Q: What does r2SCAN meta-GGA give for NiCo$_{2}$ (Pnma)?
A: The volume is 11 Å³/atom.

Task: estimate the r2SCANh result for MgBeS2 (P3m1).
Answer: formation energy -1.3 eV/atom

Task: estimate the r2SCAN meta-GGA result for CsKAlF5 (Pmmm).
Answer: formation energy -3.5 eV/atom

Q: What does HSE06 hybrid DFT give for Bi$_{2}$ZnMgBa (P2/m)?
A: The computed least direct gap is 0.37 eV.

Q: What does r2SCAN+D4 give for O$_{2}$H$_{4}$SeBr$_{2}$ (P1)?
A: The computed band gap is 0.8 eV.

Q: What does r2SCAN meta-GGA give for Fe$_{3}$TaTiSi (P6$_{3}$mc)?
A: The magnetic moment is 0.0 μB/atom.

Task: estimate the DFT (PBE) result for PtCs$_{2}$I$_{2}$Cl$_{4}$ (I4/mmm).
Answer: volume 37 Å³/atom

Task: estimate the r2SCAN+rVV10 result for Hf2As3PS4 (R3m).
Answer: density 5.22 g/cm³, energy above competing phases 30 meV/atom and cohesive energy 4.89 eV/atom

Task: estimate the r2SCAN meta-GGA result for FeMnTa$_{4}$B$_{4}$ (P4/mnc).
Answer: largest atomic moment 2.16 μB, magnetisation 0.00 T, size of the spin polarisation at Fermi level 0.0 % and lead of parallel spins over the best other order -29.2 meV per magnetic atom

Task: estimate the DFT (PBE) result for orthorhombic Ga2Se3 (Imm2).
Answer: magnetic moment 0.0 μB/atom

Task: estimate the r2SCAN meta-GGA result for β-Pu$_{2}$O$_{3}$ (remark: the magnetic order is undecided).
Answer: magnetic moment 0.0 μB/atom

Q: What does r2SCAN+D4 give for NbS$_{2}$Br$_{2}$ (P$\bar{1}$)?
A: The density is 4.23 g/cm³ and the energy above competing phases is -47 meV/atom.